Calculated properties

According to PBEsol, W2Nb2C3 (space group #160) has a lowest zone-center optical phonon frequency (negative if imaginary) of 84.43 cm-1, a phonon-limited in-plane resistivity ρ_ab at 300 K of 38.26 micro-ohm cm, a c-axis ρ_e-ph at 300 K of 73.22 micro-ohm cm, a λ of 0.607 and a conduction-electron mean free path at 300 K of 3.451 nm.

At the r2SCAN0 level, Al3AsSb2 (space group #156) (at 1 GPa) shows a theoretical band-gap energy of 1.95 eV.